According to r2SCAN, monoclinic K3CeNp2O9 (space group Cm) has a net magnetic moment μ of 0.07 μB/atom. At the r2SCAN+U level, monoclinic Rb2PuO2Cl4 (space group C2/m) shows a net magnetic moment μ of 0.22 μB/atom. According to r2SCAN+U, rhombohedral Ac6NpO12 (space group R-3) has a net magnetic moment μ of 0.05 μB/atom. At the r2SCAN level, rhombohedral La2Co7 shows a net magnetic moment μ of 1.07 μB/atom. Experiment gives La2Co7 (P63/mmc) a saturation moment per atom of 0.733 μB. According to r2SCAN, orthorhombic Ag3P2O7 (space group Imma) has a net magnetic moment μ of 0.00 μB/atom. At the r2SCAN level, cubic Fe3PdN (space group Pm-3m) shows a net magnetic moment μ of 1.76 μB/atom. At the r2SCAN+U+rVV10 level, triclinic WTeCl9 (space group P-1) shows a net magnetic moment μ of 0.09 μB/atom. At the r2SCAN+U level, CeVO3 (space group P21/c) shows a net magnetic moment μ of 0.20 μB/atom. According to r2SCAN, Na3Np2VSe6 (space group C2/m) has a net magnetic moment μ of 0.83 μB/atom. At the r2SCAN level, tetragonal LaCeSi (space group I4/mmm) shows a net magnetic moment μ of 0.44 μB/atom. According to r2SCAN, monoclinic Pb4MnSb6S14 (space group P21/c) has a net magnetic moment μ of 0.00 μB/atom. At the r2SCAN+U level, rhombohedral K6NpO6 (space group R-3) shows a net magnetic moment μ of 0.08 μB/atom. According to r2SCAN+U, monoclinic CsTl2CeBr6 (space group P21/c) has a net magnetic moment μ of 0.10 μB/atom. At the r2SCAN level, monoclinic YbTcSi2O7 (space group C2) shows a net magnetic moment μ of 0.00 μB/atom. According to r2SCAN, NbCrSi (space group Pnma) has a net magnetic moment μ of 0.00 μB/atom. At the r2SCAN level, orthorhombic Ti4Nb4Al (space group Fmmm) shows a net magnetic moment μ of 0.00 μB/atom. According to r2SCAN+U, LiCrBO3 (space group P-1) has a net magnetic moment μ of 0.00 μB/atom. According to r2SCAN+rVV10, orthorhombic CsCuPuSe3 (space group Cmcm) has a net magnetic moment μ of 0.00 μB/atom. According to r2SCAN+rVV10, orthorhombic Fr2VAs2 (space group Ibam) has a net magnetic moment μ of 0.00 μB/atom. At the r2SCAN level, monoclinic La4CoSn (space group C2/m) shows a net magnetic moment μ of 0.05 μB/atom. At the r2SCAN level, monoclinic Ce2CoNi2 (space group C2/m) shows a net magnetic moment μ of 0.02 μB/atom. According to r2SCAN+rVV10, TaMo2Te6 (space group C2/m) has a net magnetic moment μ of 0.00 μB/atom. According to r2SCAN+rVV10, orthorhombic La2ZnSe (space group Cmcm) has a net magnetic moment μ of 0.00 μB/atom. According to r2SCAN, monoclinic K3NpO4(O2)2 (space group P21/c) has a net magnetic moment μ of 0.00 μB/atom.